First-principles data

r2SCAN on HSE06 geometries predicts that F on O's site next to In on Hf's site in monoclinic HfO2 (P21/c) (charge +1, spin 1/2, on the O site with 3 Hf at a mean 2.08 Å, about C1 symmetry, nucleus: Hf with 7 O at 2.04 to 2.20 Å, 2.14 Å from the atom with the most spin) (remark: the isotropic part lacks core polarization) has an isotropic hyperfine coupling constant of ¹⁷⁷Hf of -17.9 MHz and a ¹⁷⁷Hf anisotropic hyperfine parameter b (A∥ = a + 2b) of -0.64 MHz.

r2SCAN on HSE06 geometries gives the point defect Pt_Hf in ordered Hf0.5Zr0.5O2 (#7) (polar orthorhombic phase, Hf and Zr in alternate (001) planes, charge -3, spin 1/2, about C1 symmetry, nucleus: Hf with 7 O at 1.99 to 2.29 Å, 3.21 Å from the atom with the most spin) (remark: hardly checked against measurements for such a metal; this charge is never the stable one; the isotropic part lacks core polarization) an isotropic hyperfine coupling constant of ¹⁷⁷Hf of -4.75 MHz and a ¹⁷⁷Hf anisotropic hyperfine parameter b (A∥ = a + 2b) of -0.24 MHz.

HSE06 gives the B_Si-P_Si complex in zircon-type HfSiO4 (charge +1, spin 1/2, about Cs symmetry, nucleus: Hf with 8 O at 2.06 to 2.32 Å, 2.32 Å from the atom with the most spin) (remark: the isotropic part lacks core polarization) an isotropic hyperfine coupling constant of ¹⁷⁷Hf of -10.7 MHz and a ¹⁷⁷Hf anisotropic hyperfine parameter b (A∥ = a + 2b) of -0.69 MHz.